## Ge4 S1 Se3 (space group P1̄, triclinic), B(Se) center, atomically ordered alloy, substitution at the 2i Wyckoff site, 3 neighbouring Ge atoms, average site–Ge distance 2.56 Å
r²SCAN+rVV10 results
remark: this charge state isn't settled
closest boron–germanium distance, charge state -3: 2.10 Å
Δr(B) from the lattice site, q = -3: 0.22 Å

## lone Pd atom on free-standing graphene with a single C vacancy, strained by +6% biaxially, at the highest point of the minimum-energy path through the sheet
r²SCAN+rVV10 results
perpendicular distance from the mid-plane of the sheet: 0.00 Å
Bader charge on the Pd atom: 0.37 e
site-projected moment of Pd (Hirshfeld scheme): 0.00 μB
total magnetic moment: 0 μB
nearest-neighbour Pd–C distance: 1.87 Å
sheet deformation energy: 0.29 eV

## gas-phase reaction Hf(NEtMe)4 + NH3 → Hf(NH2)(NEtMe)3 + HNEtMe
transition-state theory on r²SCAN-D4//PBE0-D3(BJ) results
remark: not checked against measurements; the barrier from the reactants' complex may be much higher
log10 of the rate per molecule in s⁻¹ at a co-reactant partial pressure of 100 Pa and 200 °C: 1.2
log10 of the rate per molecule in s⁻¹ at a co-reactant partial pressure of 100 Pa and 300 °C: 1.3
log10 of the rate per molecule in s⁻¹ at a co-reactant partial pressure of 100 Pa and 400 °C: 1.5

## one Au atom on free-standing monolayer 1H-MoS2 with O in place of one S of the upper face
r²SCAN+rVV10 results
remark: not checked against measurements
permeation barrier through the sheet from the upper side, relative to the adsorption site where the atom lands: 5.74 eV
through-layer migration barrier for an atom landing on the lower face, relative to its landing site: 5.81 eV